According to HSE06, the complex formed by a substitutional indium impurity and the iron interstitial in diamond cubic Si (space group Fd-3m) (charge 0, spin 3/2, about C2v symmetry, nucleus: Si with 4 Si at 2.34 to 2.36 Å, 4.57 Å from the atom with the most spin, mean of 4 alike) (remark: the isotropic part lacks core polarization) has a weakest principal silicon-29 hyperfine coupling of -3.74 MHz, a ²⁹Si hyperfine parameter A_2 (principal values ordered by magnitude) of -3.86 MHz and a ²⁹Si A-tensor eigenvalue of greatest magnitude of -5.27 MHz.